formula  symmetry  system  functional  remark  result
bare W(110)  -  Mo atom (bonded to 8 C, and to 4 W of the surface) of intact adsorbed Mo(C6H6)2, coverage 0.88 per nm²  PBEsol ΔSCF on r²SCAN+rVV10 geometries  not checked against measurements; partly dissociated, with a bond stretched by over 18%; less sure for a transition metal in a compound  core-level Mo 3d5/2 binding-energy shift (relative to Mo bonded to 12 C in gaseous Mo(C6H6)2, after adding the adsorbate-free surface's work function) 0.15 eV
a free-standing (011) film of 8 cation layers cut from polar orthorhombic (Pca21) HfO2  -  polar axis c, with 1 × (OH⁻ added on the positive face and H⁺ added on the negative face) per 37 Å² cell  HSE06 on r²SCAN+rVV10 geometries  not checked against measurements; the bare film is only metastable  energy change from the bare film (per pair of charges put on the faces, taking up H2O, negative if favorable) -2.761 eV
SiO2  P41212  α-cristobalite structure, in shear on (010) along [100], other stresses relaxed  r2SCAN meta-GGA  -  distance between the Si-O neighbours that the load stretches most (at 38.5% shear strain) 1.632 Å; distance between the Si-O neighbours that the load stretches most (at 42% shear strain) 1.637 Å; distance between the Si-O neighbours that the load stretches most (at 45.5% shear strain) 1.640 Å; distance between the Si-O neighbours that the load stretches most (at 49% shear strain) 1.644 Å; distance between the Si-O neighbours that the load stretches most (at 52.5% shear strain) 1.650 Å
4H-SiC (P63mc) with Tl on 2.78% of the C sites (1.3×10²¹ cm⁻³)  -  periodic array of neutral dopants, site beside 4 Si (hexagonal), at the undoped r2SCAN lattice, site symmetry 3m, no spin-orbit coupling  LAK on r²SCAN geometries  not checked against measurements; another form is close in energy, and other methods may prefer it  shift on doping of the lowest level into which the valence band edge splits (majority spin) -0.185 eV; spectral weight of the lowest level into which the valence band edge splits (majority spin) 81 %; shift on doping of the second-lowest level into which the valence band edge splits (majority spin) 2.023 eV; spectral weight of the second-lowest level into which the valence band edge splits (majority spin) 10 %